{"compound": "the gas-phase reaction TaCl2(NMe2)3 → TaCl2(NMe2)2 + NMe2", "method": "PBE0-D3(BJ)", "remark": "not checked against measurements", "bond dissociation enthalpy at 298 K [kJ/mol]": 269.1, "reaction entropy at 298 K and 1 bar [J/(mol K)]": 192}
{"compound": "an isolated pair of neutral Sr and Ba atoms", "system": "lowest electronic state found, classical scattering by the repulsive part of the potential, by centre-of-mass energy", "method": "scalar-relativistic LDA", "remark": "not checked against measurements", "momentum-transfer cross section (at 100 eV) [Å²]": 5.98, "momentum-transfer cross section (at 300 eV) [Å²]": 3.60, "momentum-transfer cross section (at 1000 eV) [Å²]": 1.90, "momentum-transfer cross section (at 3000 eV) [Å²]": 1.01}
{"compound": "MgO", "space_group": "Fm-3m", "system": "in tension along [100], other stresses relaxed", "method": "r2SCAN", "stiffness of the softest long-wavelength acoustic wave (at 10% tensile strain) [GPa]": 45.8}
{"compound": "amorphous InGaZnO4 of low density (4.75 g/cm³)", "system": "O vacancy (charge +1; the missing O was bonded to 1 In and 2 Ga; nearest metals In at 1.7 Å, Ga at 1.8 Å, Ga at 2.3 Å, Ga at 3.2 Å and Ga at 3.6 Å)", "method": "HSE06 on r²SCAN geometries", "remark": "not checked against measurements; a learned potential made the glass; this form is never the stable one in HSE06", "standard deviation of the whole ESR pattern from In, Ga and H hyperfine splittings [mT]": 195.2, "standard deviation of the whole ESR pattern from In, Ga and H hyperfine splittings (without the nucleus that adds most) [mT]": 56.4, "participation ratio of the spin (as a share of a cell of about 170 atoms)": 0.046}
{"compound": "self-standing CeO2(111) film of 3 cationic layers derived from the bulk Fm-3m fluorite structure", "system": "clean surface", "method": "PBEsol on r²SCAN+rVV10 geometries", "remark": "not checked against measurements", "surface energy (mean of both faces) [J/m2]": 0.83, "energy relative to the bulk cubic (fluorite, Fm-3m) phase [meV per cation]": 439.5, "magnitude of the difference between its faces' vacuum levels [eV]": 0.00}
{"compound": "Pca21-phase ZrO2 doped with 3.12% La and 3.12% Y (cation-site basis) and containing 1.56% compensating O vacancies (O-site basis)", "system": "zero pressure, single Zr30LaYO63 SQS realization, uniform (no nucleation or domain walls) switching via Pbcm with through-plane O displacement past the cations", "method": "r²SCAN+rVV10", "mean travel of the anions relative to the cations [Å]": 0.702, "effective charge of an anion over its travel [e]": -2.02}
{"compound": "Ni2Si", "space_group": "Pnma", "system": "off-stoichiometric, +0.2 at.% Si", "method": "PBEsol + transition-state theory with r²SCAN vibrations", "remark": "the same calculation in r2SCAN missed its lab check on diffusion in compounds; a lower path may exist", "Arrhenius activation energy at 300 °C of the net-transport (not tracer) diffusivity of Ni (along a) [eV]": 1.44, "log10 of the net-transport (not tracer) diffusivity of Ni in cm²/s at 100 °C (along a)": -23.4, "log10 of the net-transport (not tracer) diffusivity of Ni in cm²/s at 300 °C (along a)": -16.6, "log10 of the net-transport (not tracer) diffusivity of Ni in cm²/s at 400 °C (along a)": -14.7}
{"compound": "cyclo[C(C)CHCHC(CC)CHCH]* → CHCHC(CC)CHCHCC* on Ru(0001)", "method": "RPBE//rev-vdW-DF2", "remark": "not checked against measurements", "reaction energy (each species adsorbed separately) [eV]": 0.62}
{"compound": "the gas-phase dissociative electron attachment e⁻ + CH2=NH → HCNH⁻ + H", "system": "parent molecule: methanimine", "method": "PBE0-D3(BJ)//ωB97X-D3(BJ)", "remark": "not checked against measurements", "thermochemical threshold energy at 0 K [eV]": 3.68}
{"compound": "AuLaGe", "space_group": "P63mc", "system": "at the r2SCAN equilibrium geometry", "method": "PBEsol", "mean Fermi velocity [×10⁵ m/s]": 3.57}
{"compound": "reaction Ir(Cp)* + H* → Ir* + CpH* on Ir(111)", "method": "harmonic transition-state theory on RPBE//rev-vdW-DF2", "remark": "the saddle is only one stage's, and another may be higher; DFT didn't follow the whole path", "log10 of the forward rate constant in s⁻¹ (200 °C, per site at unit coverages)": -18.3, "log10 of the forward rate constant in s⁻¹ (300 °C, per site at unit coverages)": -13.1, "log10 of the forward rate constant in s⁻¹ (400 °C, per site at unit coverages)": -9.4, "log10 of the backward rate constant in s⁻¹ (300 °C, per site at unit coverages)": 3.2}
{"compound": "hydroxylated anatase TiO2(001), with 4.7 terminal OH per nm²", "system": "surface Ti atom (bonded to 5 O; 1.7 Å below the surface's top heavy atom; one of 9 alike)", "method": "r²SCAN on r²SCAN+rVV10 geometries", "remark": "the real surface's full reconstruction is left out", "Bader charge of Ti (ground state) [e]": 2.28, "Bader charge of Ti (with the core hole, counting its charge) [e]": 2.09, "range of the initial-state Ti 2p3/2 shifts over the like atoms (highest less lowest) [eV]": 0.45}